Calculated properties

Compound & Space group & Case & Functional & Result \\
\hline
hexagonal sodium beryllium phosphide NaBeP & P$\bar{6}$m2 & (11$\bar{2}$0)-oriented surface, 20.1 Å thick & mTASK & E$_{vac}$ − E$_{CBM}$ 2.16 eV \\
CoAuSn6 & R-3 & Al substituting for Co, 1 in 4 & r2SCAN-L & density of electronic states g(E) within roughly 0.4 eV on either side of the Fermi level 0.472 states/eV per atom \\
triclinic Al2 Ga6 P2 Sb5 Si1 & P1 & near configuration & LDA & calculated energy of the lowest unoccupied state relative to the highest occupied state 0.000 eV \\
orthorhombic intermetallic Sr$_{2}$Pd$_{2}$Al & Fdd2 & (100)-oriented surface, 7.7 Å thick & PET-OMAD-S (machine-learned potential) & E$_{surf}$ 0.85 J m-2 \\